Crystal & Space group & Functional & Remark & net spin moment [Bohr magnetons per atom] \\
\hline
rhombohedral MnGeN$_{2}$ & R-3m & DFT-r2SCAN & not the ground state & 0.00 \\